PBE gives the (110) face of rutile tungsten dioxide (P42/mnm) (3.5 Å film) a surface energy of 1.41 J/m2.
PET-MAD-S 1.6 (machine-learned potential) gives a neutral Al(i) center in trigonal ordered In0.75Al0.25Sb (P3m1) (32-atom cell, from the pure elements) a formation energy of 1.11 eV.